Calculated properties

BHF₂(ads) → BF₂(ads) + H(ads) on the Ir(111) surface by optB88-vdW//rev-vdW-DF2 (remark: the same calculation in rev-vdW-DF2 missed its lab check; no saddle was found on the path; a reactant or product has no intact minimum) -> peak energy of the proposed reaction pathway with respect to the gaseous reactant -0.25 eV
the reaction TiBr4* → TiBr3* + Br* on Al-terminated Al3Ti(110) by r2SCAN+rVV10//rev-vdW-DF2 (remark: the same calculation in rev-vdW-DF2 missed its lab check; may include the slab's own magnetism; no saddle was found on the path) -> peak energy of the proposed reaction pathway with respect to the gaseous reactant -2.23 eV
the reaction SiH3OH* → SiH2OH* + H* on Ru(0001) by rev-vdW-DF2 (remark: this method missed its lab check; it probably has a faster way to split; no saddle was found on the path; a reactant or product has no intact minimum) -> peak energy of the proposed reaction pathway with respect to the gaseous reactant -2.72 eV
dissociation of adsorbed HCOOH into adsorbed CHOH and O on F-precovered Mo(110) (10.7 F atoms per nm²), 1.12 nm² surface supercell by rev-vdW-DF2 (remark: this method missed its lab check on clean surfaces' barriers; the layer has a lower arrangement that the search missed; the layer rearranges into a higher form than its reference, and a lower one may exist; the barrier may be far too high, as the top wasn't joined to the reactant; any barrier to entering the layer is left out; no saddle, as the path falls straight to the products) -> peak energy of the proposed reaction pathway with respect to the gaseous reactant -0.96 eV
ZnCl₂(ads) → ZnCl(ads) + Cl(ads) on the W(110) surface by RPBE//rev-vdW-DF2 (remark: no saddle was found on the path; a reactant or product has no intact minimum) -> peak energy of the proposed reaction pathway with respect to the gaseous reactant -1.20 eV
surface reaction SiH₃OC(CH₃)(CHC(CH₃)(O))_ads → acac_ads + SiH₃_ads on Rh(111), acac: acetylacetonate by r2SCAN+rVV10//rev-vdW-DF2 (remark: the same calculation in rev-vdW-DF2 missed its lab check; the barrier may be far too high, as the path may not begin at the reactant's lowest pose; it probably has a faster way to split; no saddle was found on the path; the slab's lower magnetic state isn't used; a reactant or product has no intact minimum; further bonds break past the saddle) -> peak energy of the proposed reaction pathway with respect to the gaseous reactant -1.14 eV
the reaction Al(CH3)3* → Al(CH3)2* + CH3* on Al/Ni-terminated NiAl(110) precovered with 12.8 Al per nm², 0.94 nm² cell by optB88-vdW//rev-vdW-DF2 (remark: the same calculation in rev-vdW-DF2 missed its lab check on clean surfaces' barriers; no saddle, as the path falls straight to the products; a reactant or product has no intact minimum) -> peak energy of the proposed reaction pathway with respect to the gaseous reactant -1.09 eV
SiH₂I₂* → SiH₂I* + I* on Si-terminated C54-TiSi₂(111) with 17.6 Ti/nm² preadsorbed, 1.36 nm² surface supercell by rev-vdW-DF2 (remark: this method missed its lab check on clean surfaces' barriers; no saddle, as the path falls straight to the products; a reactant or product has no intact minimum; further bonds break past the saddle) -> peak energy of the proposed reaction pathway with respect to the gaseous reactant -5.40 eV